Computed values

DFT-r2SCAN run on Ga2NP (110) surface in Pmc2_1, orthorhombic, t_film = 15.2 Å finished: surface energy γ = 0.7 J/m^2
DFT-PBEsol run on NiAg2Cu4 (100) surface in I4mm, tetragonal, t_film = 6.9 Å (remark: doubtful: the cells may differ in a second way, such as a distortion that only some of them made, so their differences needn't come from the stated change) finished: surface energy γ = 1.7 J/m^2